Computed values

1. FeAl2V [Cmme, No. 67]: r²SCAN electronic density of states near the Fermi level (within about 0.4 eV) 0.870 states/eV per atom
2. BiZr6Ti [P-3, No. 147]: GGA-PBEsol electronic density of states near the Fermi level (within about 0.4 eV) 1.366 states/eV per atom, ΔE relative to the Pm-3 configuration -11.40 meV atom⁻¹
3. Pt12Cr3Mn [Im-3m, No. 229]: WC electronic density of states near the Fermi level (within about 0.4 eV) 1.113 states/eV per atom, spin polarization around the Fermi energy 53.98 %, maximum atom-resolved spin moment 3.755 Bohr magnetons
4. C14 Cr2Ti, at a pressure of 3 GPa: HSE electronic density of states near the Fermi level (within about 0.4 eV) 0.431 states/eV per atom
5. TiWSi2C4 [P3m1, No. 156], P3m1 site ordering, fraction of unlike pairs = 30%: MS-B86bl (remark: doubtful: the average over energy may be far from the value at the Fermi level itself, and can even change the other way) electronic density of states near the Fermi level (within about 0.4 eV) 0.313 states/eV per atom
6. Ni4Pd2Pt [R3m, No. 160], FM ordering: r²SCAN electronic density of states near the Fermi level (within about 0.4 eV) 0.860 states/eV per atom, spin polarization around the Fermi energy -63.05 %, maximum atom-resolved spin moment 0.976 Bohr magnetons
7. Ta2Au9Ni [P4/mmm]: GGA-PBEsol electronic density of states near the Fermi level (within about 0.4 eV) 1.102 states/eV per atom, elastic stiffness constant C11 179.7 GPa, elastic stiffness constant C12 194.1 GPa, elastic stiffness constant C13 187.2 GPa, elastic stiffness constant C33 188.8 GPa, elastic stiffness constant C44 18.78 GPa
8. Al3SbAs2 [P-3m1, No. 164], P3m1 site ordering, fraction of unlike pairs = 33%: HSE electronic density of states near the Fermi level (within about 0.4 eV) 0.255 states/eV per atom
9. MgMn7S4Se4 [P3m1], on the lattice of MgZn7S4Se4: GGA-PBEsol electronic density of states near the Fermi level (within about 0.4 eV) 0.604 states/eV per atom, spin polarization around the Fermi energy -45.14 %, maximum atom-resolved spin moment 3.948 Bohr magnetons
10. SnNb3S5Se3 [P3m1, No. 156]: r²SCAN electronic density of states near the Fermi level (within about 0.4 eV) 0.489 states/eV per atom
11. WTi2IrO8 [Cmm2], -1.5% uniaxial strain along [001]: r²SCAN electronic density of states near the Fermi level (within about 0.4 eV) 0.185 states/eV per atom, energy relative to the unstrained structure 2.100 meV atom⁻¹, uniaxial normal stress (compression negative) -4.033 GPa
12. Mn2CuAu3 [Cmmm], +3.6% shear strain between [001] and [100]: r²SCAN electronic density of states near the Fermi level (within about 0.4 eV) 0.409 states/eV per atom, maximum atom-resolved spin moment 4.127 Bohr magnetons
13. TiZr2HfTe8 [P2/m, No. 10], at a pressure of 4 GPa: r²SCAN+D3(BJ) electronic density of states near the Fermi level (within about 0.4 eV) 0.318 states/eV per atom
14. Cu9ZnGa2 [P4/mmm]: vdW-DF-C09 electronic density of states near the Fermi level (within about 0.4 eV) 0.263 states/eV per atom
15. Ti3Ru4Ge4 [Immm], on the lattice of Hf3Ru4Ge4: EV93 electronic density of states near the Fermi level (within about 0.4 eV) 0.842 states/eV per atom
16. Sn2TiNbSe8 [C2/m, No. 12]: r²SCAN electronic density of states near the Fermi level (within about 0.4 eV) 0.379 states/eV per atom
17. Cu6Ni2Co3Rh [I4/mmm, No. 139]: r²SCAN electronic density of states near the Fermi level (within about 0.4 eV) 0.759 states/eV per atom, spin polarization around the Fermi energy -56.63 %, elastic stiffness constant C11 188.1 GPa, elastic stiffness constant C12 217.1 GPa, elastic stiffness constant C13 144.0 GPa, elastic stiffness constant C33 220.1 GPa
18. Si9C7 [P3m1], at 4 GPa: rSCAN electronic density of states near the Fermi level (within about 0.4 eV) 0.189 states/eV per atom
19. Y5O7 [C2/m, No. 12]: r²SCAN electronic density of states near the Fermi level (within about 0.4 eV) 0.124 states/eV per atom
20. Sr2NiO3Cl [P4/nmm]: HSE electronic density of states near the Fermi level (within about 0.4 eV) 0.130 states/eV per atom, spin polarization around the Fermi energy 63.94 %, maximum atom-resolved spin moment 1.020 Bohr magnetons
21. Ni15CoFe4 [P4/mmm, No. 123], -3% [110] uniaxial strain: GGA-PBEsol (remark: doubtful) electronic density of states near the Fermi level (within about 0.4 eV) 0.988 states/eV per atom, spin polarization around the Fermi energy -63.16 %, energy relative to the unstrained structure 9.799 meV atom⁻¹
22. SnCo4Sc8Sb3 [Cm, No. 8]: r²SCAN electronic density of states near the Fermi level (within about 0.4 eV) 0.377 states/eV per atom
23. Al3Se2S [C2/m, No. 12], ordered Immm structure: r²SCAN electronic density of states near the Fermi level (within about 0.4 eV) 0.369 states/eV per atom
24. NiLa2Si3 [P-62m, No. 189]: r²SCAN electronic density of states near the Fermi level (within about 0.4 eV) 0.434 states/eV per atom
25. V3O [I-42m]: r²SCAN electronic density of states near the Fermi level (within about 0.4 eV) 0.727 states/eV per atom
26. AuNiCr2 [P4/mmm, No. 123], +1.2% [110] uniaxial strain: PBEsol+SOC electronic density of states near the Fermi level (within about 0.4 eV) 1.071 states/eV per atom, maximum atom-resolved spin moment 2.160 Bohr magnetons, largest absolute orbital contribution to an atom's magnetic moment 0.005 Bohr magnetons
27. Ti4ZnCaO8 [Amm2, No. 38]: r²SCAN electronic density of states near the Fermi level (within about 0.4 eV) 0.427 states/eV per atom
28. Nb2WHfO8 [Cmmm], on the lattice of Nb2WTiO8: r²SCAN+D3(BJ) electronic density of states near the Fermi level (within about 0.4 eV) 0.425 states/eV per atom
29. Hf3TiBi2As2 [P-3m1], P-3m1 order with 50% unlike pairs: GGA-PBEsol electronic density of states near the Fermi level (within about 0.4 eV) 0.355 states/eV per atom, highest Gamma-point phonon wavenumber of the calculated cell 281.6 cm-1, ΔE relative to the P3m1 configuration 0.105 meV atom⁻¹
30. AgCu2Ti3S8 [R-3m, No. 166]: r²SCAN electronic density of states near the Fermi level (within about 0.4 eV) 0.369 states/eV per atom
31. ZrSc8N6 [R-3, No. 148], at a pressure of 3 GPa: HSE12s electronic density of states near the Fermi level (within about 0.4 eV) 0.287 states/eV per atom
32. TiS2 [Pa-3, No. 205]: rev-vdW-DF2 electronic density of states near the Fermi level (within about 0.4 eV) 0.677 states/eV per atom, G_VRH 38.75 GPa, E_VRH 103.8 GPa, ΔE (vs. C2/m phase) 93.59 meV atom⁻¹, VRH Poisson's ratio 0.340, longitudinal acoustic velocity (polycrystalline average) 6.772 km s⁻¹